Computed values

Compound; Space group; System; Theory; Remark; Result
Fe6AlAsN2; I-42m, #121; -; PET-OMat-S (machine-learned potential); -; ΔH_f -0.18 eV atom⁻¹
CuSnO2; -; substitutional Ag on the Cu site (Ag_Cu) in a sheet, 11.1% Ag-doped; DFT-PBE; doubtful; work function 5.21 eV
SrPt2; Fd-3m, #227; substitutional Ta on the Sr site (Ta_Sr), substitution level 1/8; DFT-PBEsol; -; mean density of states in a window of roughly ±0.4 eV centred on E_F 0.597 states/eV per atom
Sc3AlN4; R-3m, #166; -; DFT (LDA); doubtful: the gap is so narrow that the bands may be crossed or inverted; calculated bandgap energy 0.08 eV
Mg2AgSn2; I41/amd; (001) surface, 15.7 Å film; DFT-PBEsol; -; work function 4.04 eV
Ti3CN2; P-3m1; (10-10) surface, 7.8 Å film; DFT-PBEsol; doubtful: the average over energy may be far from the value at the Fermi level itself, and can even change the other way; mean density of states in a window of roughly ±0.2 eV centred on E_F 0.402 states/eV per atom
HfTi2C3; P-3m1, #164; -; DFT (r2SCAN); -; mean density of states in a window of roughly ±0.4 eV centred on E_F 0.132 states/eV per atom
Ta2NbN3; P-62c, #190; -; DFT (r2SCAN); doubtful: it includes the strain energy of another functional's geometry; ΔH_f -1.35 eV atom⁻¹
TaNb2CN2; Immm; -; DFT (r2SCAN); doubtful: it includes the strain energy of another functional's geometry; ΔH_f -0.99 eV atom⁻¹
InGaAlAs3; Pmm2, #25; -; DFT-PBEsol; -; "unit cell dimension a 4.103 Å; cell length b 12.33 Å; unit cell dimension c 5.802 Å"
Ag2GaAlSe4; I-4, #82; substitutional Cd on the Ga site (Cd_Ga), substitution level 1/4; DFT-PBEsol; -; ΔE_sub 1.02 eV
PbGe2Si3C6; P31m; -; DFT-PBEsol; -; static dielectric constant κ 12.3
Bi3Se4; R-3m; P substituting for Se (6-fold site), 6.25% P; optB88-vdW; doubtful; mean density of states in a window of roughly ±0.4 eV centred on E_F 0.303 states/eV per atom
Ga; Cmce, #64; (010)-oriented surface, thickness t = 7.6 Å; r2SCAN+D3(BJ); doubtful; mean density of states in a window of roughly ±0.2 eV centred on E_F 0.381 states/eV per atom
LuTaO4; Pc, #7; (010)-oriented surface, thickness t = 15.3 Å; DFT-PBE; -; VBM depth below vacuum 7.34 eV
ScAu2; I4/mmm, #139; (001)-oriented surface, thickness t = 17.6 Å; DFT (r2SCAN); doubtful: it includes the strain energy of another functional's geometry; surface energy per unit area 1.59 J m-2